First-principles data

- triclinic Al2 F3 H3 (P1), temperature: 300: r2SCAN meta-GGA κph ∥ c (300 K, BTE, r2SCAN) 20.68 W/(m·K)